Relaxed structures from a DFT study of the reaction O-H* + Sn(hmds)2 → O-Sn(hmds)* + SiMe3(NHSiMe3) (first ligand exchange; hmds = bis(trimethylsilyl)amido) on hydroxylated rutile SnO2(110), with 4.7 terminal OH and 4.7 bridging OH per nm²

They can include metastable forms and reference structures, such as a clean host or a free molecule. Learned potentials proposed many of the starting structures, and made any amorphous part.

A molecule (C12H36N2Si4Sn), relaxed in r2SCAN+rVV10:
55
C12H36N2Si4Sn
Sn -1.364 0.274 1.086
C -1.139 -2.713 2.58
Si 0.483 -1.775 2.73
C 0.586 -1.137 4.489
C 1.856 -3.017 2.445
N 0.527 -0.495 1.551
Si 2.019 0.271 1.092
C 1.686 1.949 0.325
C 3.097 0.602 2.594
C 3.035 -0.777 -0.085
H -2.011 -2.118 2.867
H -1.302 -3.092 1.568
H -1.118 -3.578 3.25
H 0.48 -1.956 5.206
H 1.535 -0.638 4.692
H -0.213 -0.419 4.687
H 1.812 -3.433 1.435
H 2.851 -2.593 2.588
H 1.75 -3.846 3.15
H 1.065 1.9 -0.569
H 2.635 2.421 0.055
H 1.192 2.612 1.043
H 2.589 1.245 3.316
H 3.4 -0.309 3.112
H 4.01 1.115 2.278
H 2.455 -1.156 -0.926
H 3.462 -1.638 0.433
H 3.867 -0.194 -0.492
C -3.901 1.744 -1.865
Si -2.102 2.078 -1.463
C -1.283 2.892 -2.938
C -2.076 3.335 -0.065
N -1.25 0.641 -0.971
Si -0.678 -0.518 -2.135
C -0.388 -2.181 -1.321
C 0.885 0.049 -3.004
C -1.962 -0.825 -3.47
H -4.407 1.278 -1.014
H -4.017 1.077 -2.721
H -4.428 2.674 -2.093
H -1.314 2.275 -3.838
H -0.236 3.128 -2.73
H -1.796 3.83 -3.167
H -2.511 4.275 -0.419
H -2.662 3.028 0.804
H -1.059 3.556 0.269
H 0.346 -2.146 -0.516
H -0.04 -2.898 -2.07
H -1.321 -2.577 -0.908
H 1.319 -0.772 -3.582
H 0.668 0.86 -3.703
H 1.649 0.407 -2.314
H -2.897 -1.2 -3.045
H -2.195 0.067 -4.055
H -1.587 -1.58 -4.166

A slab (C12H60N2O108Si4Sn49), relaxed in r2SCAN+rVV10 with the first 90 atoms held:
235
Lattice="11.7086 0 0 4.0184 10.9974 0 0 0 35" pbc="T T F"
H 0.828 0.143 6.003
H 3.453 1.976 6.006
H 6.062 3.806 6
H 8.692 5.643 6.003
H 11.317 7.475 6.007
H 13.927 9.304 6.001
O 2.922 1.295 6.444
O 5.537 3.125 6.444
O 8.164 4.962 6.444
O 10.786 6.794 6.445
O 13.402 8.622 6.445
O 4.319 10.459 6.444
H 6.565 1.755 6.693
H 9.187 3.588 6.692
H 11.807 5.422 6.694
H 2.718 7.256 6.695
H 5.341 9.089 6.694
H 7.963 10.921 6.693
O 7.095 1.01 7.107
O 9.716 2.843 7.107
O 12.337 4.676 7.109
O 3.249 6.51 7.108
O 5.871 8.343 7.108
O 8.492 10.176 7.108
O 9.669 0.12 8.24
O 12.29 1.953 8.241
O 3.202 3.786 8.242
O 5.824 5.619 8.24
O 8.445 7.452 8.241
O 11.066 9.284 8.242
Sn 2.659 1.777 8.392
Sn 5.279 3.61 8.392
Sn 7.901 5.443 8.391
Sn 10.522 7.275 8.392
Sn 13.143 9.109 8.392
Sn 4.056 10.942 8.392
Sn 8.5 1.793 8.464
Sn 11.122 3.626 8.466
Sn 2.034 5.459 8.466
Sn 4.655 7.292 8.465
Sn 7.277 9.125 8.466
Sn 9.898 10.958 8.466
O 4.719 1.633 8.638
O 7.339 3.466 8.635
O 9.961 5.299 8.638
O 12.582 7.132 8.639
O 3.494 8.965 8.635
O 6.116 10.798 8.637
O 7.262 0.776 9.745
O 9.883 2.609 9.745
O 12.504 4.442 9.746
O 3.417 6.274 9.745
O 6.038 8.107 9.745
O 8.659 9.94 9.746
O 11.658 0.071 10.449
O 2.571 1.904 10.45
O 5.192 3.738 10.449
O 7.813 5.571 10.449
O 10.434 7.403 10.45
O 13.055 9.236 10.45
Sn 1.314 0.911 11.747
O 5.114 1.058 11.712
Sn 3.936 2.744 11.747
O 7.735 2.891 11.712
Sn 6.556 4.577 11.747
O 10.356 4.724 11.713
Sn 9.178 6.41 11.747
O 12.977 6.557 11.713
Sn 11.799 8.243 11.747
O 3.89 8.39 11.713
Sn 14.42 10.076 11.748
O 6.511 10.223 11.714
Sn 7.173 0.905 11.802
Sn 9.794 2.737 11.802
Sn 12.415 4.57 11.802
Sn 3.328 6.403 11.802
Sn 5.949 8.236 11.802
Sn 8.57 10.069 11.802
O 9.226 0.759 11.857
O 11.847 2.592 11.857
O 2.76 4.425 11.857
O 5.381 6.258 11.858
O 8.002 8.091 11.858
O 10.623 9.924 11.857
O 2.657 1.782 13.054
O 5.278 3.615 13.054
O 7.899 5.448 13.054
O 10.52 7.281 13.055
O 13.141 9.114 13.055
O 4.054 10.947 13.054
O 7.12 0.973 13.852
O 9.745 2.81 13.851
O 12.364 4.641 13.852
O 3.276 6.476 13.85
O 5.899 8.311 13.852
O 8.521 10.142 13.856
O 8.417 7.498 15.047
Sn 11.696 0.021 15.099
O 9.643 0.163 15.057
Sn 2.607 1.852 15.098
O 12.264 1.999 15.051
Sn 5.228 3.686 15.094
O 3.174 3.831 15.051
Sn 7.85 5.52 15.096
O 5.796 5.667 15.05
Sn 10.469 7.351 15.099
Sn 13.09 9.184 15.096
O 11.035 9.329 15.057
Sn 5.84 0.012 15.168
O 4.665 1.699 15.197
Sn 8.465 1.846 15.152
O 7.287 3.534 15.199
Sn 11.088 3.68 15.161
O 9.909 5.365 15.198
Sn 13.706 5.511 15.153
O 12.528 7.197 15.201
Sn 4.622 7.348 15.152
O 3.443 9.031 15.201
Sn 7.244 9.178 15.156
O 6.063 10.863 15.205
O 7.214 0.846 16.455
O 9.836 2.677 16.454
O 12.456 4.523 16.467
O 3.363 6.357 16.453
O 5.987 8.191 16.465
O 8.59 10.011 16.48
O 11.621 0.142 17.166
O 2.52 1.969 17.161
O 5.136 3.82 17.15
O 7.76 5.664 17.156
O 10.372 7.482 17.163
O 13.006 9.299 17.156
O 5.061 1.118 18.246
O 7.691 2.95 18.251
O 10.306 4.783 18.262
O 12.938 6.625 18.303
O 3.847 8.464 18.288
Sn 1.281 0.971 18.448
Sn 3.91 2.793 18.428
Sn 6.533 4.619 18.419
Sn 9.147 6.454 18.442
Sn 11.762 8.292 18.436
Sn 14.376 10.133 18.422
O 6.443 10.267 18.387
Sn 7.119 0.978 18.508
Sn 9.745 2.808 18.507
Sn 12.365 4.645 18.53
Sn 3.28 6.47 18.496
Sn 5.896 8.294 18.516
Sn 8.523 10.142 18.545
O 9.196 0.803 18.661
O 11.822 2.636 18.675
O 2.74 4.472 18.687
O 5.358 6.292 18.658
O 10.601 9.963 18.664
O 7.958 8.129 18.751
O 2.7 1.751 19.787
O 5.331 3.566 19.777
O 7.941 5.381 19.791
O 10.557 7.238 19.793
O 13.161 9.096 19.796
O 4.038 10.948 19.805
H 3.228 1.013 20.217
H 5.862 2.814 20.193
H 8.478 4.624 20.193
H 11.09 6.487 20.21
H 13.675 8.365 20.232
H 4.524 10.242 20.286
O 3.129 7.051 20.444
O 6.846 1.467 20.454
O 9.474 3.299 20.457
O 12.061 5.127 20.471
O 8.356 10.71 20.474
O 5.435 8.55 20.57
H 4.589 8.032 20.662
H 6.274 0.793 20.855
H 8.954 2.62 20.911
H 11.503 4.457 20.893
H 2.94 6.343 21.074
H 8.156 10.024 21.144
H 3.805 4.433 21.404
H 10.573 9.424 21.38
H 9.43 6.362 21.891
H 5.58 10.852 21.952
H 6.787 4.357 22.105
H 2.554 1.29 22.172
Sn 6.609 7.413 22.156
H 14.918 9.369 22.163
C 3.586 4.255 22.459
C 10.771 9.394 22.453
H 3.656 3.172 22.601
H 11.735 8.895 22.59
C 2.059 0.473 22.697
H 2.551 4.539 22.652
H 13.294 6.791 22.745
H 10.882 10.421 22.805
C 9.67 6.626 22.92
N 7.825 9.036 22.944
H 5.128 1.02 22.964
H 10.732 6.403 23.078
C 6.493 4.277 23.154
C 15.071 9.417 23.244
H 1.282 0.928 23.318
N 4.893 6.837 23.312
H 6.378 3.21 23.377
Si 9.432 8.44 23.354
H 4.199 10.082 23.439
Si 4.854 5.104 23.552
H 9.104 5.962 23.577
H 14.18 9.886 23.672
Si 7.318 10.515 23.733
H 7.32 4.647 23.764
C 13.605 6.895 23.788
C 4.727 0.727 23.938
Si 3.573 7.73 24.017
H 13.53 5.915 24.262
H 12.871 7.543 24.28
H 4.311 1.627 24.402
H 5.553 0.388 24.563
C 9.765 8.49 25.202
C 4.488 4.673 25.342
H 10.754 8.064 25.397
H 5.657 9.635 25.354
C 6.581 10.209 25.422
H 4.634 3.599 25.493
H 3.468 4.911 25.645
H 9.745 9.486 25.643
H 9.037 7.874 25.738
H 2.321 0.163 25.905
C 3.753 7.938 25.883
H 5.165 5.196 26.021
H 7.261 9.662 26.076
H 4.786 7.845 26.219
H 3.385 8.914 26.208
H 3.171 7.18 26.412

A slab (C12H60N2O108Si4Sn49), relaxed in r2SCAN+rVV10 with the first 90 atoms held:
235
Lattice="11.7086 0 0 4.0184 10.9974 0 0 0 35" pbc="T T F"
H 0.828 0.143 6.003
H 3.453 1.976 6.006
H 6.062 3.806 6
H 8.692 5.643 6.003
H 11.317 7.475 6.007
H 13.927 9.304 6.001
O 2.922 1.295 6.444
O 5.537 3.125 6.444
O 8.164 4.962 6.444
O 10.786 6.794 6.445
O 13.402 8.622 6.445
O 4.319 10.459 6.444
H 6.565 1.755 6.693
H 9.187 3.588 6.692
H 11.807 5.422 6.694
H 2.718 7.256 6.695
H 5.341 9.089 6.694
H 7.963 10.921 6.693
O 7.095 1.01 7.107
O 9.716 2.843 7.107
O 12.337 4.676 7.109
O 3.249 6.51 7.108
O 5.871 8.343 7.108
O 8.492 10.176 7.108
O 9.669 0.12 8.24
O 12.29 1.953 8.241
O 3.202 3.786 8.242
O 5.824 5.619 8.24
O 8.445 7.452 8.241
O 11.066 9.284 8.242
Sn 2.659 1.777 8.392
Sn 5.279 3.61 8.392
Sn 7.901 5.443 8.391
Sn 10.522 7.275 8.392
Sn 13.143 9.109 8.392
Sn 4.056 10.942 8.392
Sn 8.5 1.793 8.464
Sn 11.122 3.626 8.466
Sn 2.034 5.459 8.466
Sn 4.655 7.292 8.465
Sn 7.277 9.125 8.466
Sn 9.898 10.958 8.466
O 4.719 1.633 8.638
O 7.339 3.466 8.635
O 9.961 5.299 8.638
O 12.582 7.132 8.639
O 3.494 8.965 8.635
O 6.116 10.798 8.637
O 7.262 0.776 9.745
O 9.883 2.609 9.745
O 12.504 4.442 9.746
O 3.417 6.274 9.745
O 6.038 8.107 9.745
O 8.659 9.94 9.746
O 11.658 0.071 10.449
O 2.571 1.904 10.45
O 5.192 3.738 10.449
O 7.813 5.571 10.449
O 10.434 7.403 10.45
O 13.055 9.236 10.45
Sn 1.314 0.911 11.747
O 5.114 1.058 11.712
Sn 3.936 2.744 11.747
O 7.735 2.891 11.712
Sn 6.556 4.577 11.747
O 10.356 4.724 11.713
Sn 9.178 6.41 11.747
O 12.977 6.557 11.713
Sn 11.799 8.243 11.747
O 3.89 8.39 11.713
Sn 14.42 10.076 11.748
O 6.511 10.223 11.714
Sn 7.173 0.905 11.802
Sn 9.794 2.737 11.802
Sn 12.415 4.57 11.802
Sn 3.328 6.403 11.802
Sn 5.949 8.236 11.802
Sn 8.57 10.069 11.802
O 9.226 0.759 11.857
O 11.847 2.592 11.857
O 2.76 4.425 11.857
O 5.381 6.258 11.858
O 8.002 8.091 11.858
O 10.623 9.924 11.857
O 2.657 1.782 13.054
O 5.278 3.615 13.054
O 7.899 5.448 13.054
O 10.52 7.281 13.055
O 13.141 9.114 13.055
O 4.054 10.947 13.054
O 7.119 0.973 13.852
O 9.745 2.81 13.85
O 12.364 4.641 13.852
O 3.277 6.476 13.85
O 5.9 8.311 13.852
O 8.52 10.142 13.856
O 8.417 7.498 15.047
Sn 11.696 0.021 15.1
O 9.644 0.164 15.057
Sn 2.607 1.852 15.098
O 12.264 1.998 15.052
Sn 5.228 3.686 15.094
O 3.174 3.831 15.052
Sn 7.85 5.52 15.096
O 5.796 5.667 15.05
Sn 10.469 7.351 15.099
Sn 13.09 9.184 15.096
O 11.035 9.329 15.057
Sn 5.839 0.012 15.168
O 4.665 1.699 15.197
Sn 8.465 1.846 15.151
O 7.287 3.534 15.199
Sn 11.089 3.68 15.161
O 9.909 5.365 15.197
Sn 13.706 5.511 15.153
O 12.528 7.198 15.2
Sn 4.623 7.348 15.152
O 3.443 9.032 15.201
Sn 7.243 9.178 15.156
O 6.063 10.863 15.206
O 7.214 0.847 16.454
O 9.836 2.678 16.453
O 12.457 4.522 16.466
O 3.363 6.359 16.453
O 5.986 8.193 16.467
O 8.589 10.013 16.48
O 5.137 3.821 17.148
O 11.622 0.14 17.167
O 2.52 1.968 17.161
O 7.76 5.664 17.155
O 10.373 7.481 17.163
O 13.007 9.299 17.156
O 5.06 1.118 18.244
O 7.691 2.95 18.251
O 10.307 4.784 18.262
O 12.937 6.624 18.301
O 3.848 8.465 18.294
Sn 1.28 0.971 18.449
Sn 3.91 2.794 18.426
Sn 6.533 4.618 18.418
Sn 9.147 6.455 18.442
Sn 11.762 8.292 18.436
Sn 14.374 10.133 18.423
O 6.444 10.268 18.395
Sn 7.119 0.978 18.506
Sn 9.746 2.807 18.506
Sn 12.366 4.644 18.528
Sn 3.28 6.47 18.496
Sn 5.896 8.294 18.519
Sn 8.525 10.143 18.545
O 9.195 0.803 18.659
O 11.822 2.636 18.674
O 2.741 4.472 18.684
O 5.358 6.292 18.659
O 10.602 9.963 18.66
O 7.959 8.129 18.75
O 2.698 1.759 19.787
O 5.33 3.566 19.775
O 7.944 5.379 19.788
O 10.555 7.238 19.796
O 13.161 9.092 19.795
O 4.029 10.956 19.806
H 3.224 1.03 20.228
H 5.86 2.814 20.191
H 8.482 4.622 20.19
H 11.089 6.489 20.211
H 13.678 8.356 20.223
H 4.501 10.259 20.31
O 3.119 7.047 20.445
O 6.843 1.462 20.453
O 9.475 3.298 20.456
O 12.069 5.127 20.471
O 8.374 10.711 20.475
O 5.451 8.544 20.573
H 4.608 8.029 20.681
H 6.263 0.788 20.844
H 8.952 2.621 20.91
H 11.518 4.454 20.898
H 2.898 6.339 21.064
H 8.186 10.025 21.149
H 3.761 4.474 21.412
H 10.602 9.398 21.419
H 5.787 10.936 21.772
H 6.857 4.364 21.99
H 9.509 6.379 21.989
Sn 6.679 7.424 22.134
H 14.709 9.205 22.197
H 2.538 1.437 22.262
H 3.767 3.135 22.527
C 3.641 4.219 22.467
C 10.793 9.402 22.494
C 2.087 0.518 22.638
H 11.75 8.895 22.653
H 2.617 4.448 22.767
H 10.916 10.438 22.811
H 5.163 1.037 22.9
H 13.378 6.717 22.855
C 6.583 4.23 23.037
C 9.692 6.662 23.025
N 7.833 9.066 22.977
H 4.429 9.851 23
H 1.192 0.809 23.192
H 6.467 3.154 23.208
H 10.745 6.444 23.243
C 3.487 9.336 23.167
N 4.987 6.781 23.281
Si 9.439 8.486 23.413
Si 4.961 5.05 23.511
H 7.424 4.565 23.65
H 9.093 6.008 23.663
Si 7.334 10.578 23.71
H 14.561 10.001 23.759
C 4.762 0.772 23.882
C 13.719 6.862 23.884
Si 3.701 7.689 24.021
H 4.359 1.687 24.326
H 13.651 5.904 24.402
H 13.003 7.538 24.367
H 5.587 0.438 24.511
C 4.682 4.607 25.315
C 9.751 8.581 25.263
H 5.57 9.943 25.338
C 6.569 10.374 25.404
H 4.873 3.542 25.468
H 10.752 8.194 25.477
H 3.666 4.81 25.659
H 9.69 9.584 25.685
H 9.037 7.951 25.801
H 2.447 0.359 25.874
C 3.969 7.924 25.869
H 5.366 5.16 25.962
H 5.023 7.998 26.135
H 7.164 9.745 26.068
H 3.467 8.826 26.231
H 3.553 7.079 26.42

A slab (C12H60N2O108Si4Sn49), relaxed in r2SCAN+rVV10 with the first 90 atoms held:
235
Lattice="11.7086 0 0 4.0184 10.9974 0 0 0 35" pbc="T T F"
H 0.828 0.143 6.003
H 3.453 1.976 6.006
H 6.062 3.806 6
H 8.692 5.643 6.003
H 11.317 7.475 6.007
H 13.927 9.304 6.001
O 2.922 1.295 6.444
O 5.537 3.125 6.444
O 8.164 4.962 6.444
O 10.786 6.794 6.445
O 13.402 8.622 6.445
O 4.319 10.459 6.444
H 6.565 1.755 6.693
H 9.187 3.588 6.692
H 11.807 5.422 6.694
H 2.718 7.256 6.695
H 5.341 9.089 6.694
H 7.963 10.921 6.693
O 7.095 1.01 7.107
O 9.716 2.843 7.107
O 12.337 4.676 7.109
O 3.249 6.51 7.108
O 5.871 8.343 7.108
O 8.492 10.176 7.108
O 9.669 0.12 8.24
O 12.29 1.953 8.241
O 3.202 3.786 8.242
O 5.824 5.619 8.24
O 8.445 7.452 8.241
O 11.066 9.284 8.242
Sn 2.659 1.777 8.392
Sn 5.279 3.61 8.392
Sn 7.901 5.443 8.391
Sn 10.522 7.275 8.392
Sn 13.143 9.109 8.392
Sn 4.056 10.942 8.392
Sn 8.5 1.793 8.464
Sn 11.122 3.626 8.466
Sn 2.034 5.459 8.466
Sn 4.655 7.292 8.465
Sn 7.277 9.125 8.466
Sn 9.898 10.958 8.466
O 4.719 1.633 8.638
O 7.339 3.466 8.635
O 9.961 5.299 8.638
O 12.582 7.132 8.639
O 3.494 8.965 8.635
O 6.116 10.798 8.637
O 7.262 0.776 9.745
O 9.883 2.609 9.745
O 12.504 4.442 9.746
O 3.417 6.274 9.745
O 6.038 8.107 9.745
O 8.659 9.94 9.746
O 11.658 0.071 10.449
O 2.571 1.904 10.45
O 5.192 3.738 10.449
O 7.813 5.571 10.449
O 10.434 7.403 10.45
O 13.055 9.236 10.45
Sn 1.314 0.911 11.747
O 5.114 1.058 11.712
Sn 3.936 2.744 11.747
O 7.735 2.891 11.712
Sn 6.556 4.577 11.747
O 10.356 4.724 11.713
Sn 9.178 6.41 11.747
O 12.977 6.557 11.713
Sn 11.799 8.243 11.747
O 3.89 8.39 11.713
Sn 14.42 10.076 11.748
O 6.511 10.223 11.714
Sn 7.173 0.905 11.802
Sn 9.794 2.737 11.802
Sn 12.415 4.57 11.802
Sn 3.328 6.403 11.802
Sn 5.949 8.236 11.802
Sn 8.57 10.069 11.802
O 9.226 0.759 11.857
O 11.847 2.592 11.857
O 2.76 4.425 11.857
O 5.381 6.258 11.858
O 8.002 8.091 11.858
O 10.623 9.924 11.857
O 2.657 1.782 13.054
O 5.278 3.615 13.054
O 7.899 5.448 13.054
O 10.52 7.281 13.055
O 13.141 9.114 13.055
O 4.054 10.947 13.054
O 7.122 0.973 13.85
O 9.747 2.809 13.851
O 12.364 4.641 13.851
O 3.279 6.476 13.852
O 5.898 8.309 13.854
O 8.519 10.139 13.856
O 8.415 7.496 15.048
Sn 11.697 0.02 15.097
O 9.645 0.164 15.055
Sn 2.609 1.852 15.098
O 12.266 1.998 15.054
Sn 5.229 3.687 15.097
O 3.174 3.831 15.055
Sn 7.85 5.518 15.098
O 5.797 5.668 15.054
Sn 10.468 7.35 15.097
Sn 13.091 9.184 15.092
O 11.034 9.328 15.058
Sn 5.841 0.012 15.163
O 4.666 1.699 15.192
Sn 8.467 1.846 15.152
O 7.288 3.534 15.197
Sn 11.089 3.679 15.16
O 9.908 5.364 15.197
Sn 13.706 5.512 15.153
O 12.526 7.197 15.197
Sn 4.624 7.349 15.159
O 3.444 9.031 15.198
Sn 7.24 9.175 15.158
O 6.065 10.863 15.207
O 7.213 0.849 16.45
O 9.836 2.68 16.456
O 12.455 4.52 16.464
O 3.36 6.362 16.455
O 5.983 8.198 16.48
O 8.585 10.016 16.473
O 13.016 9.294 17.147
O 11.627 0.135 17.162
O 2.531 1.962 17.164
O 5.137 3.819 17.153
O 7.759 5.66 17.16
O 10.366 7.478 17.159
O 5.062 1.123 18.242
O 7.692 2.953 18.253
O 10.307 4.785 18.277
O 12.931 6.619 18.286
O 3.85 8.461 18.316
Sn 1.288 0.969 18.438
Sn 3.912 2.795 18.439
Sn 6.53 4.618 18.426
Sn 9.145 6.453 18.445
Sn 11.762 8.29 18.42
Sn 14.377 10.131 18.418
O 6.448 10.258 18.425
Sn 7.121 0.979 18.503
Sn 9.748 2.807 18.511
Sn 12.367 4.641 18.525
Sn 3.273 6.469 18.498
Sn 5.899 8.283 18.546
Sn 8.533 10.141 18.528
O 10.607 9.963 18.632
O 9.199 0.8 18.654
O 11.826 2.634 18.668
O 2.74 4.468 18.674
O 5.35 6.288 18.661
O 7.963 8.129 18.747
O 2.692 1.755 19.806
O 5.329 3.564 19.785
O 7.925 5.399 19.796
O 10.557 7.248 19.789
O 13.146 9.093 19.776
O 4.051 10.965 19.785
H 3.228 1.037 20.245
H 5.863 2.814 20.197
H 8.459 4.654 20.211
H 11.078 6.511 20.225
H 13.661 8.369 20.223
H 4.509 10.267 20.296
O 6.859 1.46 20.45
O 9.472 3.276 20.46
O 12.115 5.119 20.473
O 3.066 6.994 20.458
O 8.423 10.712 20.462
O 5.425 8.487 20.611
H 4.647 7.89 20.735
H 6.261 0.806 20.848
H 8.901 2.618 20.884
H 11.613 4.425 20.924
H 2.662 6.288 20.982
H 8.173 9.987 21.068
H 4.406 5.103 21.655
H 9.003 6.681 21.671
H 15.011 9.386 21.74
H 14.088 10.886 21.803
H 0.973 1.681 21.852
H 7.115 3.961 22.076
C 14.603 10.139 22.412
Sn 6.664 8.608 22.536
H 11.206 2.222 22.652
C 4.205 4.773 22.676
H 10.034 5.71 22.722
C 9.237 6.463 22.71
C 12.162 1.709 22.813
H 4.688 3.801 22.793
H 3.126 4.614 22.783
H 4.58 0.433 22.935
H 13.851 9.639 23.024
H 3.407 1.729 23.141
H 8.472 3.477 23.109
C 7.512 4.003 23.093
H 9.653 7.373 23.15
H 3.174 7.698 23.097
N 6.336 6.734 23.436
H 1.05 2.327 23.49
Si 4.157 10.989 23.517
C 3.992 0.978 23.677
H 6.825 3.447 23.734
Si 7.778 5.773 23.667
N 5.646 10.097 23.715
Si 4.813 6.037 23.927
C 3.487 7.335 24.075
H 4.692 1.507 24.332
H 2.606 6.896 24.552
H 3.808 8.193 24.668
H 8.601 8.949 24.696
Si 6.908 10.835 24.684
H 9.89 0.545 24.873
C 10.907 0.228 25.13
C 7.993 9.491 25.425
H 9.259 5.078 25.501
C 8.355 5.693 25.45
H 5.594 4.317 25.593
C 4.915 5.171 25.59
H 14.841 10.29 25.688
H 11.327 0.981 25.794
H 1.717 1.741 25.831
H 3.919 4.793 25.839
H 8.611 6.683 25.833
H 7.393 8.757 25.968
C 2.263 0.846 26.132
H 7.62 5.253 26.125
H 8.693 9.946 26.133
H 5.222 5.85 26.389
H 3.14 1.176 26.696
H 1.629 0.269 26.807
